Computed values

| crystal | case | method | remark | O 1s BE shift (initial state only) vs. mean O BE of the defect-free film [eV] | O 1s binding energy shift in the initial-state approximation, relative to the same atom without the defect [eV] |
|---|---|---|---|---|---|
| low-density amorphous structure of InGaZnO4 at 5.24 grams per cubic centimetre | O atom (bonded to 3 In and 1 Zn; 3.51 Å from the defect) at an O vacancy holding one H (charge -1; as H on metal; the missing O was bonded to 2 In and 1 Ga; nearest metals In at 1.6 Å, In at 2.0 Å, In at 2.9 Å, In at 3.5 Å and Ga at 3.5 Å) | r²SCAN | not checked against measurements; a learned potential made the glass; metals trap two of the electrons, and in HSE06 such forms are almost never as stable as charge +1; without the cell's charged background, about 0.2 eV higher per unit of positive charge; with the core hole its sign may differ | 0.01 | -0.45 |